Calculated properties

formula  space group  case  functional  remark  result
reidite-type hafnium silicate  -  -  r²SCAN with the gap of HSE06, with independent particles  -  highest principal long-wave refractive index 1.94; energy of the single oscillator that stands for its dispersion 12.2 eV
Mg2FeGaAl2O8  No. 17  -  r²SCAN+U  -  largest atomic moment 4.02 μB; magnetisation 0.00 T; lead of parallel spins over the best other order -7 meV per magnetic atom
Ag2Mo3Te6  No. 162  gap: HSE06, wavelength: 340, period: 93, width: 28, height: 140  Meep, on r²SCAN+rVV10  -  wire-grid extinction ratio at 340 nm 43.6 dB; wire-grid transmittance at 340 nm 61 %
AlV6S12  No. 44  -  r2SCAN  -  magnetic moment 0.5 μB per atom
ZrTi3  No. 59  -  r2SCAN  -  volume 19 Å³ per atom
NaInSb2  No. 4  -  HSE06  -  computed band gap 1.0 eV
In4SCl3  No. 221  -  r²SCAN+rVV10  -  formation energy -0.7 eV per atom
MnCrSe2  No. 12  (111)-oriented surface  r2SCAN  -  surface energy 0.6 J/m²
WRuB4  No. 187  -  r2SCAN  -  depth of absorption at 30.4 nm by TDDFT 26.0 nm; depth of absorption at 58.4 nm by TDDFT 5.8 nm; reflectance at 30.4 nm by TDDFT 0.75 %; reflectance at 58.4 nm by TDDFT 45.0 %
In4Al4SnSiTe8  No. 81  -  r²SCAN+rVV10  -  magnetic moment 0.0 μB per atom
SrOs4B4  No. 86  -  r2SCAN  -  density 12.77 g/cm³; energy above competing phases 20 meV/atom; cohesive energy 6.79 eV/atom; states at Fermi level 0.70 per eV per atom
Bi24V2O41  P222  -  r2SCAN  -  hydrostatic piezoelectric coefficient 0.0 pC/N; largest piezoelectric shear coefficient 51.4 pC/N; largest coupling of a shear thickness vibration 3.7 %
Mg5Si3  No. 193  -  r2SCAN  -  volume 19 Å³ per atom
Ca2PbS3  No. 63  carriers: both  HSE06  or more  electron mass in HSE06, in the heaviest direction 50 mₑ; hole mass in HSE06, in the heaviest direction 50 mₑ
ZrNbGe  No. 139  -  linear response in r²SCAN  -  electron-phonon coupling λ in r2SCAN 0.35
Ba3WO6 (tribarium tungstate)  No. 14  temperature: 300  r²SCAN+U  -  lattice thermal conductivity along c at 300 K by the Boltzmann equation in r2SCAN+U 0.73 W/(m K)